Simulation summary

* the aqueous equilibrium [NbO(OH)3(H2O)2] + NO3⁻ + H⁺ ⇌ [NbO(NO3)(OH)2(H2O)2] + H2O, ligand, in any protonation state: nitrate: ωB97M-V/C-PCM//B3LYP-D4 with no outer waters and a literature proton hydration energy (remark: not checked against measurements, and ωB97M-V/SMD's mean absolute error on binding constants is 8.1 log units) log K at 25 °C -0.5